Computed values

| compound | space group | system | method | result | observed |
|---|---|---|---|---|---|
| hexagonal Zr3GeN2 | P6_3/mmc | S interstitial (S_{i}) | r²SCAN | change in the cell's net magnetic moment due to a single sulfur interstitial 0.00 μB | - |
| tetragonal LiTi4N5 | I4/m | - | r²SCAN | shear modulus μ 200 GPa; modulus of elasticity 479 GPa | - |
| alpha-quartz silicon(IV) oxide(01-11) surface | P3_221 | - | r²SCAN | specific surface energy 1.26 J/m² | SiO2 (quartz, P3121): mean surface energy 0.78 J/m² (powder) |
| kappa-phase Hf9Mo4S | - | neutral S vacancy (VS), S-rich chemical potentials | r²SCAN | formation enthalpy 3.71 eV | - |
| tetragonal SrRuO4(213) surface | I4_1/a | - | r²SCAN | specific surface energy 0.59 J/m² | - |
| half-Heusler lanthanum platinum bismuthide | F-43m | - | rev-vdW-DF2 | mean atomic volume 27.7 Å³/atom | - |
| spinel magnesium thioindate | - | - | r²SCAN | ΔEf -1.05 eV per atom | - |
| InGaTe3 | Cc | (010) surface | r²SCAN | ΔE_ads of undissociated CH4 at the r²SCAN level -0.13 eV | - |